Computed values

r2SCAN run on BaMgPdGa (R3m, #160) finished: occupation n_4p per Ga atom = 3.0, occupied Ga 4p band centre relative to EF = -2.12 eV